Computed values

BaGdCl5 in C2/c was studied in r2SCAN+rVV10, where its shear modulus equals 18 GPa and its Young's modulus equals 49 GPa.